Calculated properties

Within HSE06 hybrid DFT, freestanding monolayer h-BN with Fe substituted at the B site (remark: the spin is unsure; such sites, shapes and spins missed their lab check) is found to have a net spin polarization N_↑ − N_↓ in the +1 charge state of 2 Bohr magnetons.
HCl/hexagonal La$_2$O$_3$(0001) at 1.7 HCl nm⁻², from the clean surface (cell area 1.20 nm²) was studied in r²SCAN+rVV10 (remark: from a provisional projection), where its initial-state average ICOHP of the back bonds to O left unbroken, for surface La that gains 1 added Cl neighbors equals -3.24 eV and its final-state average ICOHP of the unbroken back bonds to O of surface La atoms having 1 added Cl neighbors equals -3.06 eV.
Within r²SCAN with HSE06 band edges, $\mathrm{Ag_{i}}$ in cubic Sc$_2$O$_3$ [Ia$\bar{3}$, #206] (remark: a lower state may be missing; the guest may have taken a host atom's site) is found to have a ZPL position for hole capture by a center of charge -1 of 4.37 eV, a Franck–Condon shift for hole capture at charge -1 of 1.70 eV and a photoluminescence linewidth at 300 K for recombination of a valence-band hole with the defect in charge state -1 of 0.76 eV.
Within r2SCAN meta-GGA, the $\mathrm{Li_{i}}$-$\mathrm{Ti_{Hf}}$ complex in monoclinic HfO$_2$ (M$_{tot}$ = 0 μ_B at q = +1, M$_{tot}$ = 1 μ_B at q = 0) (remark: the host also self-traps holes; such energies were too low in their lab check) is found to have a vertical emission energy for radiative capture of a hole by the defect in charge state 0 of 2.03 eV and a vertical optical ionization energy, hole to the valence band, initial charge state +1 of 3.83 eV.